First-principles data

With HISS, we obtain for substitutional P on the C sublattice with added H, close to the interface of SiO2 on 4H-SiC(11-20) (depth 2.1 Å in 4H-SiC, interface 1) (remark: one site in one model; includes a wider rearrangement of the stack; the same calculation in HSE06 missed its lab check) a +2/0 CTL referenced to the 4H-SiC VBM of 1.29 eV.